Calculated properties

LDA gives TaTiN2 [P4/mmm, #123] (+0.8% biaxial strain in the (001) plane) a relative change in the (001) interplanar spacing of -0.243 %.
PBEsol gives t-ZrO2 (-2.4% biaxial strain in the (001) plane) a relative change in the (001) interplanar spacing of 1.186 %.
PBE predicts that ZrTi3O8 [P-4m2, #115] (-1.2% biaxial strain in the (001) plane) has a relative change in the (001) interplanar spacing of 1.698 %.
PBE gives ScPO4 [I-4, #82] (+2.4% biaxial strain in the (001) plane) a relative change in the (001) interplanar spacing of -3.929 %.
rev-vdW-DF2 gives VMoO5 [P4/n] (-1.2% biaxial strain in the (001) plane) a relative change in the (001) interplanar spacing of 0.983 %.
PBEsol gives KLaSn2O6 [I-42m, #121] (-1.5% biaxial strain in the (001) plane) a relative change in the (001) interplanar spacing of 1.167 %.
PBE gives Hf2PdH2 [I4/mmm] (-1.5% biaxial strain in the (001) plane) a relative change in the (001) interplanar spacing of 2.156 %.
PBEsol gives BaMnSb2 [I4/mmm, #139] (+3% biaxial strain in the (001) plane) a relative change in the (001) interplanar spacing of -2.849 %.
PBEsol predicts that TaNbIr2 [P4/mmm, #123] (+0.8% biaxial strain in the (001) plane) has a relative change in the (001) interplanar spacing of -0.656 %.
PBEsol predicts that Ba3ZrTi2O9 [P4mm, #99] (-1% biaxial strain in the (001) plane) has a relative change in the (001) interplanar spacing of 1.272 %.
PBE gives Mg5Cd2O7 [I4/mmm, #139] (+1.5% biaxial strain in the (001) plane) a relative change in the (001) interplanar spacing of -1.272 %.
PBE gives chalcopyrite-type LiPN2 (-1% biaxial strain in the (001) plane) a relative change in the (001) interplanar spacing of 1.099 %.
PBE gives LaYAl2O6 [I-42m, #121] (-3% biaxial strain in the (001) plane) a relative change in the (001) interplanar spacing of 2.460 %.
PBEsol gives ZrTa7C8 [I4/mmm, #139] (+2.4% biaxial strain in the (001) plane) a relative change in the (001) interplanar spacing of -0.762 %.
PBE predicts that CuAu-type InGaAs2 (+0.75% biaxial strain in the (001) plane) has a relative change in the (001) interplanar spacing of -0.713 %.
PBEsol predicts that Cs2SnPbCl6 [P4/mmm, #123] (-1% biaxial strain in the (001) plane) has a relative change in the (001) interplanar spacing of 0.302 %.
PBE gives Zr3Nb3C2N4 [P4mm] (+3% biaxial strain in the (001) plane) a relative change in the (001) interplanar spacing of -1.153 %.
r2SCAN gives Pb2SSe [P4/nmm, #129] (+1.5% biaxial strain in the (001) plane) a relative change in the (001) interplanar spacing of -0.313 %.
r2SCAN gives Ag2Cu2Al3 [I4mm, #107] (+0.5% biaxial strain in the (001) plane) a relative change in the (001) interplanar spacing of -0.718 %.
PBEsol predicts that Ni6GeSi [P4/mmm, #123] (-1.2% biaxial strain in the (001) plane) has a relative change in the (001) interplanar spacing of 1.262 %.
PBE gives WMoO6 [P4mm] (-1.2% biaxial strain in the (001) plane) a relative change in the (001) interplanar spacing of 1.883 %.
PBEsol predicts that Pb2ZrTiO6 [I4mm, #107] (-0.8% biaxial strain in the (001) plane) has a relative change in the (001) interplanar spacing of 1.225 %.
PBEsol gives Ta3WMo4N4 [P4mm, #99] (+1.5% biaxial strain in the (001) plane) a relative change in the (001) interplanar spacing of -1.084 %.
PBEsol gives BaCaRuO4 [I4mm, #107] (-3% biaxial strain in the (001) plane) a relative change in the (001) interplanar spacing of 1.950 %.